LiYbTe2 (R-3m); DFT (PBEsol); lowest optical phonon frequency at Γ (imaginary shown as negative) 95.33 cm⁻¹; mean electronic dielectric constant ε∞ 9.055; polarization-averaged long-wavelength refractive index 3.009; signed birefringence (nε − nω) -0.333
TiMnPd6 (P4/mmm); PET-OMat-S (machine-learned potential) (remark: without LO-TO splitting); top zone-centre optical mode 207 cm⁻¹
NiO8PdPt2 (P-1); rVV10 (remark: doubtful); hole effective mass (harmonic mean over directions) 1.893 mₑ
Ga2LaNi4Y (P-6m2), +3.6% biaxial strain in the (0001) plane; SevenNet-0 (machine-learned potential); volume 17.8 Å³ per atom